Formula	Space group	System	Method	Result
CaFe3O5(001) surface	#63	CaO termination above O, from the bulk band edges	r²SCAN+U	CBM depth below vacuum 1.88 eV
CuMnVO4(010) surface	#63	half a plane of O termination above Cu, V, 2 O, 2 Mn, 2 O, V, Cu and 4 O	r²SCAN+U	displacement of surface oxygen atoms away from the middle of the slab 0.01 angstrom
CuNiTe2	#115	-	r²SCAN+rVV10	E_exfol 30.3 meV/Å^2; energy per atom required to isolate a layer from the bulk 108 meV per atom; Fermi-level DOS of the isolated layer 0.78 per eV per atom; work function of the layer 4.92 eV; out-of-plane distance between a layer's outermost nuclei 3.57 angstrom
Sr2CrN3	P-1	Si on N's site, site 2i at 0.31 0.92 0.49	r²SCAN with HSE06 band edges	zero-phonon line for hole capture in charge state -1 1.23 eV; reorganization energy for hole capture by the q = -1 defect 0.32 eV; mean energy of the phonons coupled to hole capture by a centre of charge -1 64 meV; S (Huang–Rhys, lower bound) for h⁺ capture at q = -1 5.0; crossing-point barrier for nonradiative multiphonon hole capture by the center in charge state -1 0.64 eV; vertical emission energy for radiative hole capture by the -1 state 0.91 eV